{"formula": "LuScMn4C4", "sg": "F222", "case": "+3.6% biaxial strain parallel to (001)", "xc": "r²SCAN+SOC", "density of states within about 0.2 eV of the Fermi level [states/eV per atom]": 0.765}
{"formula": "PtNb2Se6", "sg": "C2/m", "xc": "HLE17", "density of states within about 0.2 eV of the Fermi level [states/eV per atom]": 0.171}
{"formula": "V2Rh2In", "sg": "I4/mmm", "xc": "LDA", "density of states within about 0.2 eV of the Fermi level [states/eV per atom]": 0.735}
{"formula": "V5Al2C3", "sg": "R-3m", "case": "sheared by +4.5% between the [1-100] and [11-20] axes", "xc": "r2SCAN", "density of states within about 0.2 eV of the Fermi level [states/eV per atom]": 0.497, "energy relative to the unstrained cell [meV/atom]": 10.68, "shear stress [GPa]": 6.744}
{"formula": "Ca2Fe2Pb2C", "sg": "C2/m", "xc": "PBEsol", "density of states within about 0.2 eV of the Fermi level [states/eV per atom]": 0.554}
{"formula": "W2CoNiSi2", "sg": "R-3m", "xc": "HSE03", "density of states within about 0.2 eV of the Fermi level [states/eV per atom]": 0.613}
{"formula": "Cs2AgSnBr5Cl", "sg": "I4mm", "xc": "LAK", "density of states within about 0.2 eV of the Fermi level [states/eV per atom]": 0.139}
{"formula": "Cd3SeTe2", "sg": "P-3m1", "xc": "r²SCAN+rVV10", "density of states within about 0.2 eV of the Fermi level [states/eV per atom]": 0.308, "shear modulus (Hill average) [GPa]": 27.55, "Young's modulus (Hill average) [GPa]": 71.88, "Poisson's ratio (Hill average)": 0.305, "longitudinal speed of sound in a polycrystal [km/s]": 3.711, "transverse speed of sound in a polycrystal [km/s]": 1.967}
{"formula": "Fe6InGe", "sg": "P4/mmm", "xc": "r²SCAN+rVV10", "density of states within about 0.2 eV of the Fermi level [states/eV per atom]": 0.468, "spin polarisation near the Fermi level [%]": -7.29, "largest spin moment on one atom [μB]": 2.754}
{"formula": "V3Al", "sg": "P4/mmm", "xc": "LDA", "density of states within about 0.2 eV of the Fermi level [states/eV per atom]": 0.944, "mean Fermi velocity [10⁵ m/s]": 2.178}
{"formula": "fluorite-type PtSn2", "sg": "Fm-3m", "case": "+4.5% shear strain between [110] and [001]", "xc": "rev-vdW-DF2", "density of states within about 0.2 eV of the Fermi level [states/eV per atom]": 0.385, "mean Fermi velocity [10⁵ m/s]": 8.472, "energy relative to the unstrained cell [meV/atom]": 3.950, "shear stress [GPa]": 1.014}
{"formula": "L12 MnPt3", "sg": "Pm-3m", "xc": "LDA+SOC", "density of states within about 0.2 eV of the Fermi level [states/eV per atom]": 0.915, "largest spin moment on one atom [μB]": 3.551, "largest orbital moment on one atom, in size [μB]": 0.025, "experiment": "ordered moment 3.6 μB (for Mn)"}